{"formula": "thermal ALD of Mo on Mo(111) from MoO2(acac)2, then O3, then H2", "case": "doses: 10 Pa for 2 s then 100 Pa for 10 s then 100 Pa for 10 s, with 5 s purges, acac: acetylacetonate", "xc": "a mean-field microkinetic model on rev-vdW-DF2 (worse than guessing on published processes)", "remark": "this model missed its lab check; the precursor already loosens a ligand as it lands; the model has no sink for the precursor's carbon, so any that stays limits growth; a real surface may go on oxidising; saturation is unsure, as dense layers rebuild the surface; no growth of Mo, with solid MoO2 favoured; that may be false, as this functional puts deposition too far uphill", "net growth per cycle (GPC) of Mo at 100 °C [atoms/nm²]": 0.00, "net growth per cycle (GPC) of Mo at 200 °C [atoms/nm²]": 0.00, "net growth per cycle (GPC) of Mo at 300 °C [atoms/nm²]": 0.00}
{"formula": "hexagonal La2O3", "sg": "#164", "case": "Sb incorporated on the La sublattice (SbLa), charge +1, spin 1/2, about C3v symmetry, nucleus: O with 1 Sb at 1.99 Å and 3 La at 2.44 to 2.45 Å, 1.99 Å from the atom with the most spin", "xc": "r2SCAN on HSE06 geometries", "remark": "this charge is never the stable one", "quadrupolar coupling constant χ of oxygen-17 [MHz]": -3.99, "integrated spin magnetization in the atom's Voronoi volume [electrons]": -0.006}
{"formula": "SiH3CH3* → SiH2CH3* + H* over Si-terminated Mo3Si(110) in the presence of 7.4 CH3 per nm²", "case": "1.35 nm² cell", "xc": "harmonic transition-state theory on rev-vdW-DF2", "remark": "this method missed its lab check on clean surfaces' barriers; the layer has a lower arrangement that the search missed; the layer rearranges into a higher form than its reference, and a lower one may exist; any barrier to entering the layer is left out", "log10(reaction probability per collision from the gas) at 300 °C, site blocking by the layer ignored": -3.8}
{"formula": "C", "sg": "#227", "case": "substitutional Zn (ZnC), charge 0, spin 1, about C2v symmetry", "xc": "r2SCAN on HSE06 geometries", "total carbon spin population [electrons]": 1.76, "total zinc spin population [electrons]": 0.24}
{"formula": "reaction Mo((CH3)3CN)2* → Mo((CH3)3CN)* + (CH3)3CN* on Mo/Si-terminated tetragonal MoSi2(110)", "xc": "r2SCAN+rVV10//rev-vdW-DF2", "remark": "the same calculation in rev-vdW-DF2 missed its lab check", "activation energy (Ea) relative to the adsorbed reactant state [eV]": 1.41}
{"formula": "non-crystalline Ga-Zn oxide of metal composition Ga:Zn = 2:1", "case": "O atom (bonded to 3 Ga and 1 Zn; 3.40 Å from the defect) at an O vacancy (charge +2; the missing O was bonded to 2 Ga and 2 Zn; nearest metals Ga at 2.2 Å, Zn at 2.4 Å, Ga at 2.4 Å, Zn at 2.7 Å and Zn at 2.8 Å)", "xc": "LAK on r2SCAN geometries", "remark": "such values missed their lab check; a learned potential made the glass", "¹⁷O quadrupolar coupling constant C_Q [MHz]": 1.54}
{"formula": "Pr-doped tetragonal (P42/nmc) HfO2 with Pr on 6.25% of cation sites and compensating vacancies on 1.56% of O sites", "case": "stress-free, one quasi-random Hf30Pr2O63 cell", "xc": "r2SCAN", "remark": "the same calculation in r2SCAN+rVV10 missed its lab check; the tetragonal cell is distorted, and is tetragonal only on average", "total energy relative to the ferroelectric orthorhombic phase (Pca21) [meV per formula unit]": 32.9}
{"formula": "non-crystalline In-Ga oxide of metal composition In:Ga = 3:1", "case": "O atom (bonded to 3 In and 1 Ga; 2.85 Å from the defect) at an O vacancy holding one H (charge +1; as H on metal; the missing O was bonded to 3 In; nearest metals In at 2.2 Å, In at 2.5 Å, In at 2.6 Å, In at 2.8 Å and Ga at 3.0 Å)", "xc": "r2SCAN", "remark": "such values missed their lab check; a learned potential made the glass", "¹⁷O quadrupolar coupling constant C_Q [MHz]": -1.79, "electric-field-gradient (EFG) asymmetry η": 0.37}
{"formula": "GaMe3 adsorbed on fluorinated rutile GeO2(110), with 5.6 terminal F and 5.6 bridging F per nm²", "case": "coverage 0.93 per nm², intact", "xc": "r2SCAN+rVV10", "remark": "the gap nearly closes, so it's sensitive to the cell and method", "E_ads,nl (nonlocal dispersion part of the adsorption energy) [eV]": -0.32}
{"formula": "reaction Ru(Me-amd)2(CO)2(g) + Al(CH3CH(CH2)CH3)3(g) → RuAl(s) + 3 CH3C(CH2)CH3(g) + 4/3 CH3CCH(g) + 4 HCN(g) + 2 CO(g) + 35/6 H2(g)", "case": "Me-amd: N,N'-dimethylacetamidinate", "xc": "ωB97M-V with measured sublimation enthalpies and rev-vdW-DF2's formation energy of the solid", "remark": "this method missed its lab check", "ΔH(298 K) of reaction [eV]": 9.44}
{"formula": "wurtzite AlN", "sg": "P63mc", "case": "Ge on Al's site next to a vacancy of N, charge -3, spin 1/2, about Cs symmetry, nucleus: N with 4 Al at 1.88 to 1.92 Å, 3.76 Å from the atom with the most spin, mean of 2 alike", "xc": "HSE06", "local p-channel spin population (PAW-sphere projection) [electrons]": 0.021}
{"formula": "tetragonal SrTiO3", "case": "Tc incorporated on the Ti sublattice (TcTi), charge +2, spin 1/2, about C1 symmetry, nucleus: O with 1 Tc at 1.82 Å, 1 Ti at 2.21 Å and 2 Sr at 2.73 Å, 1.82 Å from the atom with the most spin", "xc": "HSE06", "remark": "some of the distortion may be the host's own", "local p-channel spin population (PAW-sphere projection) [electrons]": -0.030}
{"formula": "clean ruthenium (0001) surface", "case": "ordered monolayer of the phosphonic acid C10H6F17O3P (R-PO(OH)2 → RPO3H* + ½ H2, R = 1H,1H,2H,2H-perfluorodecyl)", "xc": "optB88-vdW on rev-vdW-DF2 geometries", "remark": "this kind of calculation missed its lab check", "most stable coverage by energy per molecule (among 2.27, 2.65 and 3.17) [molecules/nm²]": 3.17}
{"formula": "gas-phase TS for protolytic formation of Ga(CH3)(NH2)2 from Ga(CH3)2(NH2) and NH3 with release of CH4", "case": "singlet path", "xc": "ωB97X-D3(BJ)", "distance between the Ga and C atoms of the bond being broken [Å]": 2.27, "bond order (Mayer) of the Ga–C bond undergoing cleavage": 0.52, "distance between the H and N atoms of the bond being broken [Å]": 1.32, "bond order (Mayer) of the H–N bond undergoing cleavage": 0.40, "incipient Ga–N bond distance [Å]": 1.99, "Mayer bond order between the bond-forming Ga and N atoms": 0.65}
{"formula": "Al(N(CH3)2)3(ads) on Ni2Al3(10-11) (Al termination)", "xc": "detailed balance with unit sticking on optB88-vdW//rev-vdW-DF2", "remark": "the same calculation in rev-vdW-DF2 missed its lab check on binding energies", "log10 k_des (s⁻¹) at 200 °C": -14.9, "log10 k_des (s⁻¹) at 300 °C": -9.0, "log10 k_des (s⁻¹) at 400 °C": -4.9}
{"formula": "cubic In2O3 (Ia-3) doped with 1.9×10²¹ cm⁻³ Br (4.17% of the O sites)", "case": "periodic array of neutral dopants, at the undoped r2SCAN lattice, no spin-orbit coupling", "xc": "HSE06 on r2SCAN geometries", "remark": "not checked against measurements", "height of the Fermi level above the conduction band bottom [eV]": 1.760}